According to r2SCAN+SOC, YAgPb in #189 (r2SCAN lattice parameters and atomic positions) has a Sharvin conductance per unit area through the (0001) plane of 0.0851 ×10¹⁵ S/m², a Sharvin conductance per unit area through the (101̄0) plane of 0.0529 ×10¹⁵ S/m², a Sharvin conductance per unit area through the (112̄0) plane of 0.0516 ×10¹⁵ S/m² and a Sharvin conductance per unit area through the (101̄1) plane of 0.0791 ×10¹⁵ S/m².
At the rev-vdW-DF2 level, Ni(CH3N(CH2)CH2CH(CH3)O) adsorbed on Ni-terminated δ-Ni2Si(100) (axes b < a < c) shows a minimum adsorbate–surface Ni–Si distance of 2.36 Å, a nearest-neighbour distance from adsorbate Ni to surface Ni of 2.43 Å, a minimum adsorbate–surface O–Si distance of 1.76 Å, a minimum adsorbate–surface O–Ni distance of 2.00 Å, an adsorbate Ni–C bond length of 1.93 Å and an adsorbate Ni–N bond length of 1.99 Å.
At the HSE06 on r2SCAN geometries level, a Zn atom (bonded to 5 O; 3.57 Å from the defect) at an O vacancy holding one H (charge +1; as H on metal; the missing O was bonded to 4 Zn; nearest metals Zn at 1.7 Å, Zn at 2.1 Å, Zn at 2.7 Å, Zn at 2.7 Å and Ga at 3.2 Å) in amorphous oxide of Ga and Zn in the atomic ratio 1:5 (remark: such values missed their lab check; a learned potential made the glass) shows a ⁶⁷Zn quadrupolar coupling constant C_Q of -19.1 MHz.
According to DFT (r2SCAN), the Al vacancy on Al-terminated D023 Al3Zr(001) (bulk-truncated surface, most stable termination) (remark: not checked against measurements; this ideal face wouldn't be stable in equilibrium) has a ν_HTST of 4.3 THz and an absolute value of the transition-state imaginary frequency of 0.2 THz.